DFT results

Substitutional Cr on the C site in 4H-carborundum [P6<sub>3</sub>mc] (4H polytype, quasi-cubic (k) C site, neutral, 2 unpaired electrons, Cr relaxed off the site, like an interstitial beside a vacancy) was studied in PBEsol (partly with r2SCAN force constants) + T-matrix (remark: not checked against measurements; leaves out scattering by the defect's spin or reorientation; from a small supercell, whose images affect the defect strongly), where its lowest resonant phonon-scattering frequency (sharp or broad, from the scattering phase shifts) equals 5.0 THz.
Substitutional Ti on the In site in InN (indium mononitride) (charge +1) was studied in HSE06 (partly with r2SCAN force constants) + T-matrix (remark: not checked against measurements; the defect's scattering is probably a little low; a charged defect's resonance can depend on the cell's size; from a small supercell, whose images affect the defect strongly), where its lowest resonant phonon-scattering frequency (sharp or broad, from the scattering phase shifts) equals 4.9 THz.
Interstitial Mo in C (carbon) [Fd-3m] (neutral) was studied in r2SCAN + T-matrix (remark: not checked against measurements), where its lowest resonant phonon-scattering frequency (sharp or broad, from the scattering phase shifts) equals 7.2 THz.